{"compound": "aqueous [Ir(C3H4N2)(H2O)5]³⁺ ion", "system": "octahedral, singlet, ligand bound by 1 ring N, protonated at ring N; ligand, in any protonation state: imidazole", "method": "B3LYP-D4/C-PCM with 12 explicit outer waters", "remark": "a structure keeps a stray imaginary mode", "mean bond length from Ir to the ligand's ring N [Å]": 2.014, "mean bond length from Ir to water [Å]": 2.078, "number of hydrogen bonds donated to the outer waters": 10, "number of hydrogen bonds accepted from the outer waters": 2}